First-principles data

Formula  Symmetry  System  Method  Remark  Result
a 2-atom Ru cluster on Si(111), with one H on each top Si atom  -  lowest form found, including any reaction with the surface  rev-vdW-DF2  the same calculation in r2SCAN+rVV10 missed its lab check; it reacts with the surface, and a lower structure may well be missing  E_b/n relative to isolated adatoms (positive = attractive) 0.56 eV; ΔE per atom relative to bulk metal 2.02 eV; per-atom atomisation energy of the adsorbed cluster into gas-phase atoms, leaving the clean slab 5.14 eV
AuAl  P21/m  jump of one host Al atom into a neighboring Al vacancy, 3.43 Å jump with fractional vector 0, -1, 0, from the 2e Al site whose nearest neighbor is Au at 2.61 Å to an equivalent one, cell with β = 92°  PBEsol  not checked against measurements; the jump passes through an intermediate minimum  migration barrier 0.55 eV
thermal ALD of Al3Ta on Al-terminated Al3Ta(110) from Ta((CH3)3CN)(N(CH3)2)3, then Al(CH3)2Cl, then H2  -  doses: 10 Pa for 2 s then 100 Pa for 10 s then 100 Pa for 10 s, with 5 s purges  a mean-field microkinetic model on r2SCAN+rVV10//rev-vdW-DF2 (worse than guessing on published processes)  this model missed its lab check; growth from the precursor alone may be false; the model has no sink for the precursor's carbon, so any that stays limits growth; the cycles deposit an excess of the co-reactant's metal, with solid C favoured; the co-reactant alone keeps depositing its own metal  net Al growth per cycle at 400 °C 69 atoms/nm²; net Ta growth per cycle at 400 °C 0.00 atoms/nm²
AlN  -  interstitial Au (Au_i)  G0W0 from r2SCAN + r2SCAN relaxation energies  a lower state may be missing; spin-orbit coupling matters here, and is left out; less sure for a partly filled d or f shell; a charge may not be stable; the host's gap may be too narrow; not converged with the cell's size; not checked against measurements  donor level (+/0) above E_v 4.53 eV; acceptor ionization energy (0/−) 4.51 eV
clean RuAl(110)  -  etch step HF(g) → F (on 1 Al) + H (on 1 Al and 2 Ru) (HF breaking its H-F bond), surface area of 1.00 nm² per cell  r2SCAN+rVV10  r2SCAN+rVV10's magnetism here may be an artefact  interatomic F-H distance in the activated complex (bond cleaved by the reaction) 1.08 angstrom; lower bound on the imaginary frequency of the transition state 360 cm-1
dissociation of CNH* into CN* and H* on N-terminated ε-TaN(10-11)  -  -  harmonic transition-state theory on RPBE//rev-vdW-DF2  a much lower path may exist  log10 of the forward rate constant in s⁻¹ at 200 °C 5.0; log10 of the forward rate constant in s⁻¹ at 300 °C 6.5; log10 of the forward rate constant in s⁻¹ at 400 °C 7.7; log10 of the site-normalized backward rate constant in s⁻¹ at unit coverages, 300 °C -0.8
C54 TiSi2(001)/Ti-terminated TiN(111) coincidence interface containing interstitial F  -  1.38 nm² per solute atom, 7:19 coincidence of surface unit cells, 4.2° in-plane rotation, strain in TiN of -3.1% and -3.6%, a-axis shortest and c-axis longest  r2SCAN  not checked against measurements; an idealized interface, with no sites tried inside the TiN; may not be fully relaxed; the host has moments that may be an artifact; the interface was relaxed in a higher electronic state; the conductor would break within itself first  E_seg,FS (interstitial site in bulk TiSi2, solute on the TiN fracture surface, negative if favourable) -5.26 eV
an O vacancy holding one H in amorphous Ga-Zn oxide (Ga:Zn = 1:5)  -  mean over 3 sites with 2 Ga + 1 Zn around the site  HSE06  a learned potential made the glass; not checked against measurements  min. single-hop energy barrier for hydroxyl formation from H bound to metal, charge state +1 1.36 eV; lowest barrier for a single H hop between metal atoms, charge state +1 1.59 eV
the gas-phase reaction Y(SiH3)Cl2 → YCl2 + SiH3  -  -  a collision-limit estimate on ωB97M-V//PBE0-D3(BJ)  not checked against measurements  log₁₀ of the upper-bound high-pressure-limit rate coefficient in s⁻¹ at 200 °C -10.0; log₁₀ of the upper-bound high-pressure-limit rate coefficient in s⁻¹ at 300 °C -5.3; log₁₀ of the upper-bound high-pressure-limit rate coefficient in s⁻¹ at 400 °C -2.0
a-InGaO (In:Ga = 3:1)  -  O atom (neighbours Ga at 1.83 Å (which has 4 O), In at 2.10 Å (5 O), In at 2.13 Å (5 O); 3.0 Å from the defect) at an O vacancy holding one H (charge +1; as H on metal; the missing O was bonded to 3 In and 1 Ga; nearest metals Ga at 1.7 Å, In at 2.2 Å, In at 2.5 Å, Ga at 3.3 Å and In at 3.4 Å)  HSE06 on r2SCAN geometries  such values missed their lab check; a learned potential made the glass  C_Q (e²qQ/h) of ¹⁷O 4.75 MHz; quadrupole asymmetry parameter η 0.30
a regular Hf-O bond near the interface of amorphous HfO2 on amorphous In3GaZn2O8  -  0.8 Å into the amorphous HfO2 from interface 1, total charge 0, reaction: Hf-O + H2 → Hf-H + H-O  r2SCAN+rVV10  one path at one site in one model; not checked against measurements  initial-state energy, E_IS, with the lone neutral site and H2 in the gas phase as the energy zero 0.87 eV; TS energy referenced to the separated reactants, neutral site and gas-phase H2 1.41 eV; final-state energy relative to the isolated neutral site and gas-phase H2 0.97 eV
amorphous Si3N4 with surface concentrations [F] = 4.3 nm⁻² and [NH] = 4.3 nm⁻²  -  etch step (*N)SiF3 + FNO(g) → *N(NO) + SiF4(g) (FNO breaking the last Si-N back bond; once the site has reacted with 2 HF), reaction site: Si, initial bonds to F: 1.57, 1.58 and 1.58 Å, to N: 1.67 Å, bond broken: 1.67 Å, cell area: 1.16 nm²  r2SCAN+rVV10  one patch of a glass that a learned potential made; one site of one small amorphous model; the surface is metastable, as it has a lower form  slab HOMO energy vs. vacuum before the reaction step -6.19 eV; lowest unoccupied level of the slab relative to the vacuum level before reaction -1.97 eV
the gas-phase dissociative electron attachment e⁻ + InMe(SiMe3) → In(SiMe3) + CH3⁻  -  -  B2GP-PLYP-D3(BJ)//ωB97X-D3(BJ)  not checked against measurements  thermodynamic threshold energy at 0 K 1.39 eV
amorphous mixed oxide of indium, gallium and zinc in the atomic proportions 1:3:2  -  Ga atom (neighbours O at 1.87, 1.88 and 1.89 Å; H at 1.56 Å; nearest metal Ga at 2.97 Å; 1.56 Å from the defect) at an O vacancy holding one H (charge +1; as H on metal; the missing O was bonded to 1 In, 1 Ga and 2 Zn; nearest metals Ga at 1.7 Å, Zn at 2.1 Å, Zn at 2.3 Å, In at 2.8 Å and Ga at 3.5 Å)  HSE06 on r2SCAN geometries  such values missed their lab check; a learned potential made the glass  ⁷¹Ga C_Q 18.3 MHz; quadrupole asymmetry parameter η 0.82
amorphous InGaZnO4 of low density (5.24 g/cm³)  -  In atom (bonded to 5 O at 2.03 to 2.54 Å), defect-free, quenched sample 8  r2SCAN  such values missed their lab check, which had only other elements; a learned potential made the glass  quadrupole coupling constant C_Q of ¹¹⁵In -261 MHz; quadrupole asymmetry parameter η 0.88
gaseous RuH2(CO)⁺  -  doublet, rearranged, cation of: carbonyldihydridoruthenium  ωB97X-D3(BJ)  a ground state's spin is unsure  zero-point vibrational energy 0.641 eV; lowest vibrational frequency in the harmonic approximation 337 cm-1; max. harmonic vib. freq. 2570 cm-1
the gas-phase reaction TaEtF4 → TaHF4 + C2H4  -  -  transition-state theory on ωB97M(2)//PBE0-D3(BJ)  not checked against measurements; the saddle lies below the separated products  log10(k∞/s⁻¹) at 200 °C -3.5; log10(k∞/s⁻¹) at 300 °C -0.7; log10(k∞/s⁻¹) at 400 °C 1.3
clean tungsten (110) surface  -  reaction Mo(CO)6 → Mo(CO)6* (between the inhibitors) at a full inhibitor layer of 2,2,6,6-tetramethyl-3,5-heptanedione (enol) (bound by Hthd → C11H19O2* + ½ H2; 1.3 per nm²), A = 1.48 nm² per cell  rev-vdW-DF2//r2SCAN+rVV10  not checked against measurements; its electronic state is in doubt; the top may be a constrained point on the way into the layer  activation barrier from the adsorbed state 1.36 eV
an isolated pair of neutral Ni atoms  -  lowest electronic state found, relative to the separate atoms  scalar-relativistic MP2  not checked against measurements; far from CCSD(T), as second order isn't enough  energy relative to the separated atoms at R = 1.3 Å 12.46 eV; energy relative to the separated atoms at R = 1.4 Å 5.461 eV; energy relative to the separated atoms at R = 1.5 Å 1.539 eV; energy relative to the separated atoms at R = 2 Å -3.316 eV
a free-standing (101) film of 8 cation layers cut from polar orthorhombic (Pca21) ZrO2  -  polar axis c, at +3% biaxial strain, bare  r2SCAN+rVV10  not checked against measurements; includes the effect of the field from its faces' net charge; it may have no barrier to the lower form; only metastable  surface excess stress per side of the slab, parallel to the 5.21 Å cell axis (negative if compressive) -5.39 N/m; half the slab's total excess 2D stress perpendicular to the 5.21 Å lattice vector (tensile positive) -1.30 N/m; absolute off-diagonal in-plane component of the excess stress tensor per face, with one axis along the 5.21 Å cell edge 0.34 N/m
diffusion of the Sc self-interstitial along the coincidence interface of Al3Sc(111) with Ti-terminated TiN(111)  -  near-coincidence 1:4 cell, rotated through 0°, TiN layer under -3.4% and -3.4% in-plane strain  PBEsol  the same calculation in r2SCAN missed its lab check; an idealized interface; the defect's lowest form includes an antisite, and might come apart  E_seg relative to the same defect in bulk Al3Sc (negative = bound) -0.46 eV
gas-phase dissociative electron attachment e⁻ + ZrCl(NMe2)2 → Zr(NMe2)2 + Cl⁻  -  -  B2GP-PLYP-D3(BJ)//ωB97X-D3(BJ)  not checked against measurements; a ground state's spin is unsure  thermodynamic threshold energy at 0 K 2.04 eV
amorphous mixed oxide of indium, gallium and zinc in the atomic proportions 2:1:1  -  O atom (bonded to 4 In; 2.96 Å from the defect) at interstitial H (charge -1; as a hydroxyl; nearest metals Ga at 2.4 Å, In at 2.7 Å, In at 2.7 Å, In at 2.8 Å and In at 2.8 Å)  r2SCAN  not checked against measurements; a learned potential made the glass; metals trap two of the electrons, and in HSE06 such forms are almost never as stable as charge +1; without the cell's charged background, about 0.2 eV higher per unit of positive charge; with the core hole its sign may differ  initial-state chemical shift of the O 1s binding energy from its mean in the defect-free film -0.35 eV; initial-state O 1s core-level binding energy shift relative to the same atom in the defect-free structure -0.29 eV
clean h-La2O3(0001) surface  -  C atom (in C3H9Si; bonded to 3 H and Si; one of 2 alike) of the adsorbed product of the step SiMe3(NMe2) → SiMe3* + NMe2*, adsorbed at a surface density of 0.83 × 10¹⁴ per cm²  r2SCAN+rVV10  the product may have lower forms  shortest C–H bond length 1.09 angstrom; longest C-H bond distance 1.10 angstrom; bond length d(C-Si) 1.86 angstrom; height along the surface normal, measured from the adsorbate-free slab's topmost heavy atom 3.1 angstrom
OH-terminated amorphous HfO2 (6.7 OH nm⁻²)  -  reaction Hf(NEtMe)4 → HfC12H32N4(H)* (in which the surface's O-H bond parts, with what it took from the surface in brackets; Hf(NEtMe)4 = tetrakis(ethylmethylamido)hafnium) at a full inhibitor layer of bis(dimethylamino)dimethylsilane (bound by SiMe2(NMe2)2 + H* → SiC4H12N* + C2H7N; 1.7 per nm²), less one molecule per cell,, surface cell area 1.19 nm², p = 10 Pa  transition-state theory on HSE06-D3(BJ)//r2SCAN+rVV10  not checked against measurements; crowded by its periodic images; one patch of a glass that a learned potential made; with estimated vibrations  log k (base 10, k in s⁻¹) for the surface reaction from the adsorbed state at 250 °C 8.9
α-cristobalite SiO2(101) with 4.9 NH2 per nm²  -  reaction N-H* + Si2Cl6 → N-Si(SiCl3)Cl2* + HCl (first ligand exchange; SiCl3 = trichlorosilyl), 1.63 nm² cell  transition-state theory on RPBE//r2SCAN+rVV10  r2SCAN+rVV10 missed its lab check on barriers; a higher saddle may lie on the way; the products lie above the transition state; the surface is metastable, as it has a lower form  log10(rate/s⁻¹) per free site from the gas at 1 Torr, 100 °C -17.5; log10(rate/s⁻¹) per free site from the gas at 1 Torr, 200 °C -14.1; log10(rate/s⁻¹) per free site from the gas at 1 Torr, 300 °C -11.9; log10(rate/s⁻¹) per free site from the gas at 1 Torr, 400 °C -10.3
amorphous mixed oxide of indium, gallium and zinc in the atomic proportions 10:1:1  -  In atom (bonded to 5 O; 3.88 Å from the defect) at an O vacancy (charge 0; the missing O was bonded to 3 In; nearest metals In at 1.3 Å, In at 1.9 Å, In at 2.5 Å, In at 3.6 Å and In at 3.6 Å)  HSE06 on r2SCAN geometries  such values missed their lab check, which had only other elements; a learned potential made the glass; includes a lasting rearrangement of the glass  quadrupole coupling constant C_Q of ¹¹⁵In 147 MHz
gas-phase dissociation AlHPh⁻ → AlH⁻ + Ph  -  -  ωB97M-V//ωB97X-D3(BJ)  not checked against measurements  fragmentation energy at 0 K 3.50 eV
aqueous half-reaction [MoCl2(OH)3(H2O)]⁻ + H⁺ + e⁻ ⇌ [MoCl2(OH)2(H2O)2]⁻  -  -  ωB97M-V/SMD//B3LYP-D4 with 12 explicit outer waters  the method's mean absolute error on like measurements is 0.19 V  standard reduction potential vs. SHE 0.07 V
HfO2 in the polar orthorhombic Pca2_1 structure with Si replacing 6.25% of the cations, the dopants filling adjacent (001) cation planes of the polar phase in turn  -  zero stress, Hf30Si2O64 supercell, homogeneous switching with the polar and spacer layers exchanging roles  r2SCAN+rVV10  another path to the same state is lower  transition-state volume per cation 34.91 Å^3; calculated bandgap energy (at the transition state) 5.24 eV
the gas-phase dissociative ionization e⁻ + GeH3Br → GeH2Br⁺ + H + 2 e⁻  -  -  r2SCAN-D4//ωB97X-D3(BJ)  not checked against measurements  thermodynamic threshold energy at 0 K 11.33 eV
wurtzite Al0.67Sc0.33N with 4.17% Ti on the cation sublattice and 4.17% C on the anion sublattice  -  fully relaxed Al30Sc16Ti2C2N46 supercell, one special quasi-random structure  r2SCAN  the same calculation in r2SCAN+rVV10 missed its lab check  thickness-mode electromechanical coupling coefficient kt² 21.0 %